Calculated properties

Task: estimate the r²SCAN result for amorphous SiYON (25.7 at.% Si, 12.7 at.% Y, 43.7 at.% O and 17.9 at.% N) (remark: a learned potential made the glass).
Answer: formation energy -2.620 eV/atom

Q: What does r²SCAN give for amorphous aluminum silicon yttrium oxide (Si/(Al+Si+Y) = 0.27, Y/(Al+Si+Y) = 0.05) (remark: a learned potential made the glass)?
A: The formation energy is -3.083 eV/atom.

Q: What does r²SCAN give for amorphous Si81Y19 oxide (remark: a learned potential made the glass)?
A: The formation energy is -3.063 eV/atom.

Q: What does r²SCAN+D3 give for amorphous Te-Se-Si-As (21.8 at.% Se, 10 at.% Si and 6 at.% As, balance Te) (remark: a learned potential made the glass)?
A: The formation energy is -0.012 eV/atom.